Simulation summary

the monoclinic Mo₄V(100) surface (space group No. 12) (18.9 Å thick film) was studied in HISS, where its electronic DOS in a window of about ±0.2 eV centered on the Fermi energy equals 0.435 states/eV per atom.
Within DFT (PBEsol), Hg substituting for Na in Fr2NaTlCl6 (space group Fm-3m) (1 in 4) is found to have a ΔE_sub of 2.7 eV.